Computed values

| Compound | Symmetry | Functional | Lowest optical phonon at the zone centre (negative if imaginary) [cm⁻¹] |
|---|---|---|---|
| Ba$_{4}$ZnCuO$_{6}$ | C2/m | PBEsol | 72.09 |